Computed values

* Si(111), with one H on each top Si atom, etch step (*Si)SiH2F → *SiH + SiHF(g) (SiHF leaving), 1.15 nm² cell: rev-vdW-DF2//r²SCAN+rVV10 (remark: r2SCAN+rVV10 missed its lab check on barriers; the products lie above the transition state; the saddle covers only part of the step; the saddle may be that of another motion) E$_a$ 1.82 eV, largest cumulative energy rise from any state to a later one on the reaction and desorption pathway 2.25 eV
* α-cristobalite SiO$_2$(101) surface with a single-silanol density of 4.9 nm⁻², reaction O-Sn(NMe2)3* + NH2 → O-Sn(NMe2)2(NMeCH2)* + NH3 (hydrogen abstraction by a radical; following O-H* + Sn(NMe2)4 → O-Sn(NMe2)3* + HNMe2; the grafted Sn is bonded to one O of the surface), 1.63 nm² simulation cell: r²SCAN+rVV10 (remark: not checked against measurements; a lower path may exist; depends on whether the radical takes a hydrogen bond) energy barrier measured from the adsorbed state 0.00 eV, TS energy vs. separated reactants -0.16 eV, backward barrier from the adsorbed products 1.25 eV, max(E$_j$ − E$_i$) over all states i and later states j of the reaction path, including the desorbed state 0.60 eV
* W(110) (clean surface), reaction HCOOH → O2CH* + H* (by O-H scission), 1.13 nm² periodic slab model: r²SCAN+rVV10 (remark: this method missed its lab check on barriers) reaction barrier from the adsorbed state 0.68 eV, apparent activation energy relative to the separated reactants -1.42 eV
* otherwise clean silicon (001)-2×1 surface with one germanium atom just beneath the site, reaction SiH3* → SiH2* + H* (decomposition of an adsorbed fragment; the group's H moves to a surface Si atom that is three or more bonds from its site, and its Si atom bonds to a surface Si atom that is bonded to its site) at the two atoms of one dimer (Si-SiH3 and Si-H), 2.36 nm² simulation cell: RPBE//r²SCAN+rVV10 (remark: r2SCAN+rVV10 missed its lab check on barriers; a bare dimer is flat rather than buckled in some state; a spin crossing wasn't calculated; a structure isn't fully relaxed) E$_a$ 1.13 eV